Simulation summary

Cd1 Se1 Te1 Zn1 (P3m1), +1.6% uniaxial strain along [11-20] / SevenNet-0 (machine-learned potential) / min. optical phonon freq. at Γ (imag. as negative) 40.15 cm-1